## wurtzite AlN [P63mc], As on Al's site, charge -2, As relaxed off the site, no free-carrier scattering, 1e20 defects/cm³
r2SCAN + T-matrix and Boltzmann transport results
remark: this method missed its lab check on dopants that give free carriers; the defect's scattering is probably a little low
mean phonon-defect scattering rate τ⁻¹ at a frequency of 2 THz: 5.8 ns⁻¹
mean phonon-defect scattering rate τ⁻¹ at a frequency of 3 THz: 280 ns⁻¹
mean phonon-defect scattering rate τ⁻¹ at a frequency of 4 THz: 120 ns⁻¹
mean phonon-defect scattering rate τ⁻¹ at a frequency of 6 THz: 220 ns⁻¹
mean phonon-defect scattering rate τ⁻¹ at a frequency of 8 THz: 200 ns⁻¹
mean phonon-defect scattering rate τ⁻¹ at a frequency of 12 THz: 180 ns⁻¹

## amorphous indium-gallium oxide (1:2 In:Ga), O atom (bonded to 1 In and 2 Ga; 3.18 Å from the defect) at an O vacancy holding one H (charge -1; as H on metal; the missing O was bonded to 2 In and 1 Ga; nearest metals Ga at 1.5 Å, In at 2.0 Å, In at 2.4 Å, Ga at 3.0 Å and Ga at 3.4 Å)
HSE06 on r2SCAN geometries results
remark: such values missed their lab check; a learned potential made the glass; metals trap two of the electrons, and in HSE06 such forms are almost never as stable as charge +1
nuclear quadrupole coupling constant C_Q of ¹⁷O: 5.10 MHz

## gas-phase reaction Si(OH)(OtBu)3 + HF → SiF(OH)(OtBu)2 + tBuOH
transition-state theory on PBE0-D3(BJ) results
remark: not checked against measurements; the barrier from the reactants' complex may be much higher
log10 of the pseudo-first-order rate constant in s⁻¹ at 100 Pa of co-reactant and 200 °C: -4.3
log10 of the pseudo-first-order rate constant in s⁻¹ at 100 Pa of co-reactant and 300 °C: -3.3
log10 of the pseudo-first-order rate constant in s⁻¹ at 100 Pa of co-reactant and 400 °C: -2.5

## InGaZnO4 in the amorphous state, In atom (with a share of the trapped electrons; neighbours O at 2.14, 2.32, 2.46 and 2.47 Å; nearest metal Zn at 3.04 Å; 2.65 Å from the defect) at interstitial H (charge -1; as a hydroxyl; nearest metals Zn at 2.3 Å, Zn at 2.5 Å, Zn at 2.6 Å, In at 2.7 Å and Ga at 3.3 Å)
HSE06 ΔSCF on r2SCAN geometries results
remark: not checked against measurements; a learned potential made the glass; it may ionize in a larger cell; metals trap two of the electrons, and in HSE06 such forms are almost never as stable as charge +1; without the cell's charged background, about 0.2 eV higher per unit of positive charge
In 3d XPS binding energy shift vs. the mean over In atoms in the defect-free film: -0.87 eV